Computed values

ordered Cd0.5Hg0.5S0.5Se0.5 (Cm, #8), bismuth replacing sulfur (site 1 of 4), 1 out of 8; SOGGA (remark: doubtful); net spin moment of the cell: 0.223 μB; largest spin moment on one atom: 0.056 μB
ZnMg5O6 (R32, #155), neutral zinc on the magnesium site (site 1 of 2), 48-atom supercell; DFT-r2SCAN; calculated widest gap near the Fermi level: 3.076 eV; calculated gap between filled and empty levels: 3.076 eV
dititanium carbide (Ti2C) (Pnma, #62), (100) surface, d_slab = 9.9 Å; DFT-r2SCAN; density of states within about 0.2 eV of the Fermi level: 0.857 states/eV per atom
HgC4N2H4Br2 (C2/m), neutral Br vacancy, 26-atom cell; TASK; net spin moment of the cell: 1.001 μB; largest spin moment on one atom: 0.401 μB
ZnCo2ScGe2 (P-3m1, #164), nickel replacing cobalt, 1 out of 12; r2SCAN+rVV10; substitution energy: -0.39 eV
VTi10Sb5 (C2, #5), neutral vacant titanium site (6-fold site), 32 atoms per supercell, pure elements as reference; DFT-HSE06 (remark: doubtful: it includes the strain energy of another functional's geometry); formation energy: 1.38 eV
Al5P2As3 (C2), (100) surface, 8.8 Å film; BEEF-vdW (remark: doubtful: it includes the strain energy of another functional's geometry); surface energy: 1.54 J/m²
NiCu2Ti5 (I4/mmm, #139); DFT-PBEsol; volume: 14.2 Å³ per atom
Al3CoRhIr (P4mm, #99); DFT-PBEsol; density of states within about 0.4 eV of the Fermi level: 0.297 states/eV per atom; spin polarisation near the Fermi level: 9.31 %; largest spin moment on one atom: 0.315 μB
SnIn5 (R32, #155), (10-10) surface, d_slab = 4.9 Å; HSEsol (remark: doubtful); density of states within about 0.2 eV of the Fermi level: 0.336 states/eV per atom
AlPdPtMg (F-43m, #216), (110) surface, d_slab = 17.4 Å; DFT-HSE06 (remark: doubtful: it includes the strain energy of another functional's geometry); surface energy: 1.20 J/m²
Pb2FeLiO6, (010) slab, ~8 Å thick, indexed on the ordered crystal's axes; DFT (LDA) (remark: not the ground state); density of states within about 0.2 eV of the Fermi level: 0.283 states/eV per atom; spin polarisation near the Fermi level: 5.53 %; largest spin moment on one atom: 2.984 μB
Sc2Ba2O5 (Pbam, #55); DFT-r2SCAN; lattice constant a: 5.967 Å; lattice constant b: 11.81 Å; lattice constant c: 3.997 Å
NbHf4C5 (C2/m, #12); DFT-HSE06; density of states within about 0.4 eV of the Fermi level: 0.160 states/eV per atom
Al2NbHf3 (P-3m1, #164), (10-10) surface, d_slab = 8.3 Å; DFT-HSE06; work function: 3.85 eV
ZrNbNi2Ge4 (P4mm); DFT-PBEsol; magnetic moment: 0.00 μB per atom
PdPt2Co (P4/mmm, #123); MACE-MPA-0 (machine-learned potential); volume: 14.5 Å³ per atom
GeO, sheet; MGGAC; electron affinity: 3.02 eV
TiScBa2O6 (Fm-3m, #225); MACE-MPA-0 (machine-learned potential); bulk modulus: 139 GPa
W (Pm-3n), Pd substituting for W (12-fold site), 1 in 32; PET-OMat-S (machine-learned potential); substitution energy: 0.36 eV
Hf3Pd2Si4 (C2/m, #12); DFT-PBEsol; density of states within about 0.4 eV of the Fermi level: 0.358 states/eV per atom
Si4C (C2, #5), bismuth replacing silicon (site 4 of 5), 1 out of 32; GFN1-xTB (tight binding) (remark: doubtful); calculated widest gap near the Fermi level: 0.464 eV; vs experiment: Si0.8C0.2 (alloy, amorphous): band gap 2.0 eV (film, plasma-deposited from SiH4 and C2H4)
SnSb2Te4 (R-3m, #166), gold replacing antimony, 1 out of 8; rVV10; lattice constant a: 4.401 Å; lattice constant c: 41.48 Å; mean distance from the doped site to its 6 nearest neighbours: 3.080 Å; change in volume per atom: -2.672 %
NbW7 (R-3m); SG4; density of states within about 0.4 eV of the Fermi level: 0.415 states/eV per atom
Mg3Ge2 (P4/mbm, #127); AM05; density of states within about 0.4 eV of the Fermi level: 0.298 states/eV per atom
PtBa2As2 (C2/m, #12); DFT-PBEsol; density of states within about 0.4 eV of the Fermi level: 0.451 states/eV per atom
ordered Zr0.75Ti0.25N (P-1, #2), oxygen replacing nitrogen (next to 1 Ti and 5 Zr), 1 out of 16; DFT-r2SCAN; substitution energy: -1.58 eV
GaTi3, (111) slab, thickness ~9 Å, Al replacing the outermost Ga atoms; optB86b-vdW+SOC; density of states within about 0.2 eV of the Fermi level: 1.167 states/eV per atom; largest spin moment on one atom: 0.435 μB; largest orbital moment on one atom, in size: 0.006 μB
Nb2ZrN (P4/nmm, #129), (101) surface, d_slab = 9.4 Å; DFT-HSE06; work function: 3.72 eV
TlKS (P21/m, #11), (100) surface, d_slab = 11.1 Å; DFT-HSE06; mean distance to the nearest neighbour: 2.939 Å; distance between the film's outermost nuclei: 8.945 Å; shortest distance between two atoms: 2.783 Å
FeCo5, (010) film, about 10 Å thick, with Ni for the outermost Co; DFT-HSE06; density of states within about 0.2 eV of the Fermi level: 0.325 states/eV per atom; spin polarisation near the Fermi level: -58.40 %; largest spin moment on one atom: 3.212 μB
BiSr2SbO6 (R3, #146); DFT-r2SCAN (remark: doubtful: the cell and its end members may not have kept one structure); energy of mixing from SrBiO3 and SrSbO3 in the R3 structure: -153.0 meV/atom